Task: estimate the HSE06@PBE result for a two-dimensional crystal of gallium monosulfide (on the lattice of GaSe).
Answer: EA 4.23 eV

Task: estimate the PBE result for a sheet of ZrTiS2Se2.
Answer: EA 5.46 eV

Task: estimate the LDA result for a sheet of ScGe2SbS5 (+2% uniaxial strain along a shortest lattice vector) (remark: doubtful).
Answer: EA 5.87 eV

Q: What does LDA give for a sheet of Ge2SeTe (+3% biaxial strain in its plane)?
A: The EA is 4.07 eV.

Q: What does PBEsol+D3 give for a two-dimensional crystal of Sn4S5Se3 (+2.4% biaxial strain in its plane) (remark: doubtful)?
A: The EA is 5.36 eV.

Q: What does HSE06 give for a two-dimensional crystal of Y2Te2Se?
A: The EA is 4.86 eV.

Task: estimate the PBE result for a sheet of SnGeS4.
Answer: EA 5.44 eV

Task: estimate the rSCAN result for a two-dimensional crystal of BiSbTe3 (remark: doubtful).
Answer: EA 3.86 eV